According to PBEsol, osmium monosilicide in R3 (+1% biaxial strain in the (111) plane) has a calculated widest gap near the Fermi level of 0.481 eV and a calculated gap between filled and empty levels of 0.481 eV. Measurements on unstrained OsSi (cubic FeSi type, P213) find a band gap of 0.34 eV (300 K). According to PBE, the tetragonal tungsten disilicide(001) surface (slab thickness = 15.7 Å) has a work function of 4.50 eV. In experiments on WSi2 (I4/mmm), the work function is 4.7 eV (300 K).